Computed values

Formula & Symmetry & Functional & Result \\
\hline
Ca$_2$InGa$_2$ & P4/mbm & DFT-PBE & density 4.37 g/cm³; energy above competing phases 72 meV/atom; cohesive energy 2.71 eV/atom; states at Fermi level 0.67 per eV per atom \\
MnSeO$_4$ & Cmcm & DFT-PBE & formation energy -0.91 eV/atom \\
Cs$_2$KInH$_6$ & Fm$\bar{3}$m & DFT-r2SCAN & magnetic moment 0.00 μB/atom \\
YAu6In & Pmm2 & DFT-PBE & shear modulus 17.6 GPa; Young's modulus 50 GPa \\
NaB$_2$F$_7$ & P2$_1$2$_1$2 & DFT-PBE & density 1.87 g/cm³; energy above competing phases 2 meV/atom; cohesive energy 5.07 eV/atom \\
cubic ScF$_3$ & - & DFT-HSE06 & theoretical band gap 8.80 eV \\
Li$_2$MgSn & Fm$\bar{3}$m & DFT-PBE & formation energy -0.34 eV/atom \\
KNaCoO$_3$ & P2$_1$ & r²SCAN+U & magnetic moment 0.00 μB/atom \\